Q: What does DFT (r2SCAN) give for EuRuB4 (Pbam)?
A: The average atomic basin volume of europium from Bader analysis is 14.8 Å^3, the average atomic basin volume of ruthenium from Bader analysis is 13.9 Å^3 and the average atomic basin volume of boron from Bader analysis is 8.5 Å^3.